DFT results

Crystal & Space group & System & experiment & Theory & Result \\
\hline
Cl1 O6 Pt1 Rb1 & P312, no. 149 & -0.5% uniaxial strain along [0001] & - & PBEsol & softest optical mode frequency at q = 0 (negative if unstable) 67.08 cm⁻¹; average ε$_∞$ 4.996; long-wavelength index of refraction (isotropic average) 2.235; birefringence (n$_e$ − n$_o$) -0.848 \\
Cd1 Hg1 S1 Se3 Zn2 & Cm, no. 8 & +1.5% biaxial strain in the (001) plane, other dimensions held & - & Stillinger-Weber (force field) & ΔE vs. the undeformed cell 5.001 meV/atom; average in-plane stress (tensile positive) 2.138 GPa \\
strontium hafnate & Cmcm, no. 63 & - & SrHfO3 (cubic perovskite, Pm-3m): band gap 6.1 eV & DD-r2SCANH & calculated band gap E$_g$ 5.74 eV \\
Ge1 Si5 Ta1 Ti2 & C2, no. 5 & - & - & PBEsol+DMFT & largest persistent d-electron local moment in the paramagnet 0.037 μ_B; largest instantaneous d-shell moment m$_{inst}$ 1.629 μ_B; effective mass enhancement 1.070 \\